First-principles data

Formula, Symmetry, Case, Method, Result
ordered Ge0.1875Si0.8125, #1, "point defect C_Ge, Wyckoff position 1a at (0, 0, 0), chemical potentials most favourable to the defect", r2SCAN with HSE06 band edges, charge-state 0 formation energy (E_F at the VB maximum) 2.16 eV
AgMnO4, P21/c, Sr on Ag's site, r2SCAN with HSE06 band edges, transition level ε(+/0) measured from the VBM 1.27 eV; transition level ε(+/0) measured down from the CBM 0.17 eV